Computed values

compound  space group  case  functional  remark  top optical phonon [cm⁻¹]
MoSTe  Cm  uniaxial [010] strain of +3%  rVV10  without LO-TO splitting  381